First-principles data

CsYMnCl6 (#163) | BLYP (remark: doubtful) | harmonic average of the effective mass of holes over crystal directions: 4.945 m_0
BaSrGe2Se4 (#10) | TASK (remark: doubtful) | harmonic average of the effective mass of holes over crystal directions: 0.585 m_0